{"formula": "hexagonal GaN", "case": "In_Ga–B_Ga center, charge +1, C1 symmetry, local vibrational mode: the 5th highest of 9, mostly of atoms other than the defect's B, in a phonon gap", "xc": "r2SCAN", "squared amplitude of the normalised mass-weighted eigenvector on one N atom at a distance of 1.55 Å from the defect B": 0.45, "squared amplitude of the normalised mass-weighted eigenvector on one N atom at a distance of 1.52 Å from the defect B": 0.39}